Calculated properties

crystal & case & theory & remark & result \\
\hline
cyclo[CCCH$_2$CHCCHCHCH]* + * → cyclo[CCCHCHCCHCHCH]* + H* over Rh(100) & - & harmonic transition-state theory on optB88-vdW//rev-vdW-DF2 & the same calculation in rev-vdW-DF2 missed its lab check on barriers & log10 of the forward rate constant in s⁻¹ (200 °C) 3.4; log10 of the forward rate constant in s⁻¹ (300 °C) 5.1; log10 of the forward rate constant in s⁻¹ (400 °C) 6.3; log10 of the backward rate constant in s⁻¹ (300 °C, per site at unit coverages) 5.0 \\
MoO$_2$I$_2$* → MoOI$_2$* + O* on Mo(321) precovered with 5.4 Al/nm² & 1.11 nm² cell & harmonic transition-state theory on rev-vdW-DF2 & this method missed its lab check on clean surfaces' barriers; it may split as it lands; may be too fast, as any rise to the separated fragments isn't counted & log10 of the forward rate constant in s⁻¹ (200 °C) 9.6; log10 of the forward rate constant in s⁻¹ (300 °C) 10.2; log10 of the forward rate constant in s⁻¹ (400 °C) 10.6 \\
IrF$_6$* → IrF$_5$* + F* on Ir(211) precovered with 7.3 O/nm² & 1.09 nm² cell & harmonic transition-state theory on rev-vdW-DF2 & this method missed its lab check on clean surfaces' barriers; the layer rearranges into a higher form than its reference, and a lower one may exist; may be too fast, as any rise to the separated fragments isn't counted & log10 of the forward rate constant in s⁻¹ (200 °C) 3.0; log10 of the forward rate constant in s⁻¹ (300 °C) 4.7; log10 of the forward rate constant in s⁻¹ (400 °C) 5.9 \\
reaction Ru(PhEt)* → Ru* + PhEt* on Ru(10-15) & PhEt: ethylbenzene & harmonic transition-state theory on rev-vdW-DF2 & this method missed its lab check on barriers; an adsorbate's ring lies on the surface, and has nearly left its metal; the barrier may be too low, as DFT didn't follow the whole path & log10 of the forward rate constant in s⁻¹ (200 °C) 3.4; log10 of the forward rate constant in s⁻¹ (300 °C) 5.0; log10 of the forward rate constant in s⁻¹ (400 °C) 6.2 \\